First-principles data

- tetragonal Pt$_5$Rh$_4$(301) surface in I4/mmm, no. 139, slab: large: RPBE adsorption energy of OH by RPBE 0.50 eV, adsorption energy of OOH by RPBE 3.70 eV, adsorption energy of OH less that of OOH by RPBE -3.19 eV
- hexagonal Cu$_5$Ca in P6/mmm, no. 191: DFT (r2SCAN) bulk modulus 104 GPa
- tetragonal ordered Ba$_{0.8}$Sr$_{0.2}$SnO$_3$ in P4/mmm, no. 123: TASK theoretical band gap 2.4 eV
- orthorhombic SLAO (SrLaAlO$_4$) in P2$_1$2$_1$2$_1$, no. 19: DD-RSH-CAM with spin-orbit coupling theoretical band gap 7.4 eV